* baddeleyite (zirconium oxide), nitrogen incorporated on the oxygen sublattice neighboring a fluorine interstitial defect, charge -1, spin 1/2, on the O site with 3 Zr at a mean 2.09 Å, about C1 symmetry, nucleus: Zr with 6 O at 2.08 to 2.32 Å, 1 N at 2.12 Å and 1 F at 2.28 Å, 2.12 Å from the atom with the most spin: r2SCAN on HSE06 geometries (remark: this charge is never the stable one) net spin on the atom (in its Voronoi cell) 0.006 electrons
* monoclinic HfO2 (P21/c), Rh on Hf's site, charge -2, spin 1/2, about C1 symmetry, nucleus: Hf with 7 O at 1.98 to 2.25 Å, 3.25 Å from the atom with the most spin: r2SCAN on HSE06 geometries net spin on the atom (in its Voronoi cell) 0.001 electrons
* 4H-SiC (P63mc), Hg on Si's site, 4H polytype, charge 0, spin 1, on the hexagonal site of Si, about Cs symmetry, nucleus: C with 4 Si at 1.88 to 1.89 Å, 2.88 Å from the atom with the most spin, mean of 2 alike: r2SCAN on HSE06 geometries net spin on the atom (in its Voronoi cell) 0.047 electrons
* silicon, gold at a substitutional site neighboring an iron interstitial defect, charge 0, spin 3/2, about Cs symmetry, nucleus: Si with 4 Si at 2.34 to 2.41 Å and 1 Fe at 2.40 Å, 2.4 Å from the atom with the most spin, mean of 2 alike: PBEsol on HSE06 geometries (remark: another electronic state than HSE06's; not a gapped ground state in this method) net spin on the atom (in its Voronoi cell) 0.080 electrons
* gallium(III) phosphide, tantalum incorporated on the gallium sublattice, charge 0, spin 1, about Td symmetry, nucleus: Ta with 4 P at 2.42 to 2.43 Å, part of the defect and with the most spin: DD-PBE0 on HSE06 geometries net spin on the atom (in its Voronoi cell) 1.298 electrons
* ordered Hf0.5Zr0.5O2 (Pc), tungsten incorporated on the hafnium sublattice neighboring a hydrogen interstitial defect, polar orthorhombic phase, Hf and Zr in alternate (001) planes, charge -2, spin 1/2, about C1 symmetry, nucleus: Zr with 7 O at 2.03 to 2.35 Å, 3.76 Å from the atom with the most spin: PBEsol on HSE06 geometries net spin on the atom (in its Voronoi cell) 0.006 electrons
* hexagonal lanthanum(III) oxide, hafnium incorporated on the lanthanum sublattice neighboring an oxygen vacancy, charge -2, spin 3/2, on the O site with 4 La at a mean 2.39 Å, about C3v symmetry, nucleus: Hf with 3 O at 2.02 Å, part of the defect, 3.41 Å from the atom with the most spin: PBEsol on HSE06 geometries (remark: the ground state is unsure) net spin on the atom (in its Voronoi cell) 0.261 electrons
* cubic yttrium(III) oxide, zirconium incorporated on the yttrium sublattice, charge 0, spin 1/2, on the Y site with 6 O at a mean 2.28 Å, about C3 symmetry, nucleus: Y with 6 O at 2.25 to 2.33 Å, 3.52 Å from the atom with the most spin, mean of 3 alike: HSE06 hybrid DFT net spin on the atom (in its Voronoi cell) 0.004 electrons, net s spin on the atom (in its PAW sphere) 0.001 electrons, net d spin on the atom (in its PAW sphere) 0.003 electrons